DFT results

* strontium aluminum tantalate [P4/mmm]: PBEsol atomic volume 12.0 Å3/atom
* Mo4S3Se5 [P3m1]: PBE+D3(BJ) a-axis length 3.226 Å, unit-cell parameter c 24.97 Å, mass per unit volume 6.455 g/cm³, nearest-neighbor distance averaged over all atoms 2.474 Å
* CdHgZn2Te4 (cadmium mercury zinc telluride) [I-4]: Stillinger-Weber (force field) Hill-averaged shear modulus G_H 18.59 GPa, VRH Young's modulus 49.34 GPa, C11 66.53 GPa, C12 35.90 GPa, C13 38.71 GPa, C33 68.49 GPa
* NbMnB2 (niobium manganese boride) [Amm2], spins ferromagnetic: r2SCAN electronic density of states near the Fermi level (within about 0.4 eV) 0.304 states/eV per atom, spin polarization ratio near the Fermi energy 4.35 %, maximum local spin moment 2.887 Bohr magnetons
* CrNbN2 (chromium niobium nitride) [R-3m], at 15 GPa: PBE electronic density of states near the Fermi level (within about 0.2 eV) 0.477 states/eV per atom, mean Fermi speed 5.222 10⁵ m/s, spin polarization ratio near the Fermi energy -8.21 %, maximum local spin moment 1.905 Bohr magnetons
* Ruddlesden-Popper barium orthoplumbate [I4/mmm]: r2SCAN calculated direct gap E_g,dir 1.831 eV
* Li2O [Fm-3m]: HSE06@PBE calculated VBM–CBM gap 6.68 eV; vs measured: band gap = 8.0 eV (single crystal)
* CoPd5Br2 (cobalt palladium bromide), atomically thin sheet: r2SCAN vacuum work function 5.26 eV